First-principles data

Task: estimate the r²SCAN result for Rb2PdPtO4 (space group Amm2, no. 38) (under biaxial strain of -2.4% in the (100) plane).
Answer: cell length a 6.029 Å, lattice parameter b 4.657 Å, lattice parameter c 11.76 Å, density ρ 5.396 g/cm3, mean NN distance 2.164 Å and shortest O nearest-neighbour distance 1.962 Å